Calculated properties

Cu3Nb2O8 in P-1, No. 2 was studied in r2SCAN+U, where its average partial charge on copper by Bader partitioning equals 1.28 e, its average partial charge on niobium by Bader partitioning equals 2.77 e and its average partial charge on oxygen by Bader partitioning equals -1.17 e.
Within DFT (r2SCAN), La2Ni3AgSn4 in P-4m2, No. 115 is found to have an average partial charge on lanthanum by Bader partitioning of 1.53 e, an average partial charge on nickel by Bader partitioning of -0.59 e, an average partial charge on silver by Bader partitioning of -0.54 e and an average partial charge on tin by Bader partitioning of -0.19 e.
Within DFT (r2SCAN), Pd3Sn2Te2 in P21/c, No. 14 is found to have an average partial charge on palladium by Bader partitioning of -0.39 e, an average partial charge on tin by Bader partitioning of 0.67 e and an average partial charge on tellurium by Bader partitioning of -0.09 e.
AlVWO6 in P-31c, No. 163 was studied in r2SCAN+U, where its average partial charge on aluminum by Bader partitioning equals 2.59 e, its average partial charge on vanadium by Bader partitioning equals 2.05 e, its average partial charge on tungsten by Bader partitioning equals 3.22 e and its average partial charge on oxygen by Bader partitioning equals -1.31 e.